DFT results

Formula, System, Theory, Remark, Br 3d5/2 BE shift (reference: Br attached to Hf in HfBr4 vapor) [eV]
β-Si3N4(0001) with 6.0 NH2 and 6.0 NH per nm², "Br atom (in Br3Hf; bonded to Hf; accepting an H bond from N; one of 3 alike) of the adsorbed product of the step N-H* + HfBr4 → N-HfBr3* + HBr, coverage 0.67 per nm²", PBEsol ΔSCF on r²SCAN+rVV10 geometries, not checked against measurements; the product may have lower forms, -4.07